First-principles data

1. decomposition of surface-bound MoBr₄ to surface-bound MoBr₃ and Br on Mo(110) already carrying 5.3 Br adatoms per nm², 1.12 nm² cell: harmonic transition-state theory on r2SCAN+rVV10//rev-vdW-DF2 (remark: the same calculation in rev-vdW-DF2 missed its lab check on clean surfaces' barriers; it may split as it lands; the barrier may be too high, as the path starts above the reactants' lowest state; no saddle, and the path may rise further) lg(k_fwd/s⁻¹) at 200 °C 5.2, lg(k_fwd/s⁻¹) at 300 °C 6.5, lg(k_fwd/s⁻¹) at 400 °C 7.4
2. reaction Zn(hfac)* → Zn* + hfac* on Ru(0001), hfac: hexafluoroacetylacetonate: harmonic transition-state theory on r2SCAN+rVV10//rev-vdW-DF2 (remark: the same calculation in rev-vdW-DF2 missed its lab check on barriers; the saddle has no imaginary mode on a rigid slab; an earlier saddle may be higher) lg(k_fwd/s⁻¹) at 200 °C 10.4, lg(k_fwd/s⁻¹) at 300 °C 10.8, lg(k_fwd/s⁻¹) at 400 °C 11.1, log10(k_rev/s⁻¹) at 300 °C, per site at unit coverages 10.5